| Formula | Case | Functional | Remark | Result |
|---|---|---|---|---|
| isolated neutral Be–Pd atom pair | unrestricted formalism, lowest electronic state obtained | scalar-relativistic r2SCAN | - | 2M_S at R = 0.125 Å 2; 2M_S at R = 0.15 Å 2; 2M_S at R = 0.2 Å 2; 2M_S at R = 0.25 Å 0.00; 2M_S at R = 0.3 Å 0.00; 2M_S at R = 0.35 Å 0.00 |
| isolated neutral Rb–Au atom pair | unrestricted formalism, lowest electronic state obtained | scalar-relativistic ωB97M-V | unlike r2SCAN's | 2M_S at R = 0.45 Å 2; 2M_S at R = 0.7 Å 0.00 |
| isolated neutral F–Ta atom pair | unrestricted formalism, lowest electronic state obtained | scalar-relativistic Hartree-Fock | unlike r2SCAN's | 2M_S at R = 0.7 Å 2; 2M_S at R = 0.9 Å 4; 2M_S at R = 1 Å 2; 2M_S at R = 1.1 Å 2; 2M_S at R = 1.2 Å 2; 2M_S at R = 1.3 Å 2 |
| isolated neutral Sc–Tl atom pair | unrestricted formalism, lowest electronic state obtained | scalar-relativistic PBE0 | unlike r2SCAN's | 2M_S at R = 1.2 Å 2 |
| Fe–Fe pair (neutral atoms, isolated) | unrestricted formalism, lowest electronic state obtained | scalar-relativistic PBE0 | unlike r2SCAN's | 2M_S at R = 0.35 Å 0.00; 2M_S at R = 1.3 Å 0.00; 2M_S at R = 1.8 Å 8 |
| isolated neutral Mg–Zr atom pair | unrestricted formalism, lowest electronic state obtained | scalar-relativistic CCSD(T) | unlike r2SCAN's | 2M_S at R = 1 Å 0.00; 2M_S at R = 1.4 Å 0.00; 2M_S at R = 1.5 Å 0.00; 2M_S at R = 1.8 Å 0.00 |
| isolated neutral La–Pt atom pair | unrestricted formalism, lowest electronic state obtained | scalar-relativistic Hartree-Fock | unlike r2SCAN's | 2M_S at R = 0.7 Å 5 |
| isolated neutral Ca–Pb atom pair | unrestricted formalism, lowest electronic state obtained | scalar-relativistic r2SCAN | - | 2M_S at R = 1.3 Å 0.00; 2M_S at R = 1.4 Å 0.00; 2M_S at R = 1.5 Å 0.00; 2M_S at R = 1.6 Å 0.00; 2M_S at R = 1.8 Å 0.00; 2M_S at R = 2 Å 2 |